First-principles data

LDA gives the (11-20) surface of GaAlNAs (R3m) (3.5-Å-thick slab) an electron affinity of 3.43 eV.